Simulation summary

Q: What does DFT (r2SCAN) give for CoV2F9 (P-3m1)?
A: The heat of formation is -2.95 eV atom⁻¹.

Q: What does DFT (r2SCAN) give for Al2CTe (I-42d)?
A: The heat of formation is -0.26 eV atom⁻¹.

Q: What does r2SCAN+rVV10 give for Ba2SiSe4 (P2_1/m)?
A: The heat of formation is -1.72 eV atom⁻¹.

Q: What does DFT (r2SCAN) give for ThNiPb (F-43m)?
A: The heat of formation is -0.57 eV atom⁻¹.

Task: estimate the r2SCAN+U+rVV10 result for K3CoI5 (Pnma).
Answer: heat of formation -1.21 eV atom⁻¹

Q: What does DFT (r2SCAN) give for Al2(CN2)3 (R-3c)?
A: The heat of formation is -0.53 eV atom⁻¹.

Task: estimate the rev-vdW-DF2 result for TlOH·H2O (P2_1/c).
Answer: heat of formation -0.94 eV atom⁻¹

Q: What does DFT (r2SCAN) give for Hf8C3N4 (C2/m)?
A: The heat of formation is -1.50 eV atom⁻¹.

Q: What does r2SCAN+rVV10 give for Hf3N4 (Pnma)?
A: The heat of formation is -1.88 eV atom⁻¹.

Task: estimate the HSE06+D3 result for AlSbSe3 (Cmc2_1).
Answer: heat of formation -0.58 eV atom⁻¹

Task: estimate the r2SCAN+rVV10 result for CsLi2Sb (Fm-3m).
Answer: heat of formation -0.46 eV atom⁻¹

Q: What does DFT (r2SCAN) give for hexagonal MnNiGe (P63/mmc)?
A: The heat of formation is -0.29 eV atom⁻¹.

Q: What does DFT (r2SCAN) give for MgIn2SnN4 (I-42m)?
A: The heat of formation is -0.28 eV atom⁻¹.

Task: estimate the r2SCAN+U result for tetragonal BaMoO4.
Answer: heat of formation -2.67 eV atom⁻¹
In experiments on it, the formation enthalpy is -373.8 kcal/mol, or -2.702 eV/atom (298 K).

Q: What does DFT (r2SCAN) give for Sc3Ir4Zn (P4/mmm)?
A: The heat of formation is -0.92 eV atom⁻¹.

Q: What does DFT (r2SCAN) give for α-Sr3(PO4)2?
A: The heat of formation is -3.16 eV atom⁻¹.
Experiment gives it a formation enthalpy of -985.4 kcal/mol (298 K).

Q: What does r2SCAN+U give for Ba6Ni5O15 (R32)?
A: The heat of formation is -1.98 eV atom⁻¹.

Task: estimate the r2SCAN+rVV10 result for YCuI (P-3m1).
Answer: heat of formation -0.88 eV atom⁻¹

Task: estimate the DFT (r2SCAN) result for NbNiB2 (Pnma).
Answer: heat of formation -0.68 eV atom⁻¹

Q: What does DFT (r2SCAN) give for GaAlAsP (Cc)?
A: The heat of formation is -0.58 eV atom⁻¹.

Task: estimate the r2SCAN+rVV10 result for YAlS3 (Ama2).
Answer: heat of formation -1.79 eV atom⁻¹

Q: What does DFT (r2SCAN) give for Ba3IrO6 (C2/m)?
A: The heat of formation is -2.23 eV atom⁻¹.

Task: estimate the DFT (r2SCAN) result for Al5C3N (P6_3/mmc).
Answer: heat of formation -0.49 eV atom⁻¹

Q: What does DFT (r2SCAN) give for MnPd3Zn12 (P4/mmm)?
A: The heat of formation is -0.29 eV atom⁻¹.